Simulation summary

A freestanding sheet of BiSbS₃ was studied in PBE, where its VBM depth below vacuum equals 6.00 eV. Hg2Mg4Se3Te3 [P3m1] was studied in PBEsol, where its mass density equals 5.113 g/cm^3, its avg. NN distance r_NN equals 2.653 angstrom, its cell length a equals 4.430 angstrom, its c lattice constant equals 21.37 angstrom and its average distance from the Mg site to its 4 nearest neighbors equals 2.678 angstrom. BiGaO₃ [R-3, no. 148] was studied in HSE06@PBE, where its computed direct band gap equals 4.233 eV. Within r2SCAN, rock-salt BaS [Fm-3m] (at 1 GPa) is found to have a cell length a of 6.376 angstrom, a mass density of 4.340 g/cm^3, an avg. NN distance r_NN of 3.188 angstrom, a shortest center-to-vertex distance in the S coordination polyhedron of 3.188 angstrom, a longest S bond length in the first coordination shell of 3.188 angstrom and a volume strain ε_V of -2.093 %. In the lab, BaS (Fm-3m) at ambient pressure shows a = 6.384 Å. In the lab, BaS (cubic, Fm-3m) at ambient pressure shows a density of 4.25 g/cm³ (298 K). double perovskite Cs₂AgInF₆ [Fm-3m, no. 225] (+3% [001] uniaxial strain, lateral dimensions fixed) was studied in PBEsol (remark: doubtful), where its directionally averaged hole effective mass (harmonic mean) equals 1.826 m_e. Within PBEsol, Y₂Sc₂InN₅ [R3m, no. 160] is found to have a formation enthalpy of -1.52 eV/atom. Within r2SCAN, CdGaAlSe₄ [I-4, no. 82] is found to have a cell volume per atom of 26.1 Å³/atom. Within SevenNet-l3i5 (machine-learned potential), GaAlNSb [P3m1, no. 156] is found to have a cell volume per atom of 17.8 Å³/atom.